LiBC [P63/mmc], at 600 K
functional: r²SCAN
cubic forces at classical thermal displacements percent of harmonic: 14
four phonon percent of heat carrying phonons scattering: 17
tunnelling percent of conductivity: 1

monoclinic NiS$_6$F$_2$ [C2/m], absolute temperature 300 K
functional: r²SCAN+rVV10
cubic forces at classical thermal displacements percent of harmonic: 16
four phonon percent of heat carrying phonons scattering: 32
tunnelling percent of conductivity: 12

cubic RhAsS [P2$_1$3], absolute temperature 300 K
functional: r²SCAN
cubic forces at classical thermal displacements percent of harmonic: 11
four phonon percent of heat carrying phonons scattering: 2
tunnelling percent of conductivity: 0.00

calcite LuBO$_3$ [R$\bar{3}$c], absolute temperature 300 K
functional: r²SCAN
cubic forces at classical thermal displacements percent of harmonic: 14
four phonon percent of heat carrying phonons scattering: 5
tunnelling percent of conductivity: 3

monoclinic lithium manganese tin sulfide (Li$_2$MnSnS$_4$) [Pc], absolute temperature 300 K
functional: r²SCAN
cubic forces at classical thermal displacements percent of harmonic: 22
four phonon percent of heat carrying phonons scattering: 12
tunnelling percent of conductivity: 2

half-Heusler CdLiAs, absolute temperature 300 K
functional: r²SCAN
cubic forces at classical thermal displacements percent of harmonic: 25
four phonon percent of heat carrying phonons scattering: 21
tunnelling percent of conductivity: 1

triclinic In$_2$ZnSeS$_3$ [P1], absolute temperature 600 K
functional: r²SCAN+rVV10
cubic forces at classical thermal displacements percent of harmonic: 27
four phonon percent of heat carrying phonons scattering: 17
tunnelling percent of conductivity: 3

tetragonal barium cerium cobalt sulfide (BaCe$_2$CoS$_5$) [I4/mcm], absolute temperature 300 K
functional: r²SCAN
cubic forces at classical thermal displacements percent of harmonic: 19
four phonon percent of heat carrying phonons scattering: 16
tunnelling percent of conductivity: 20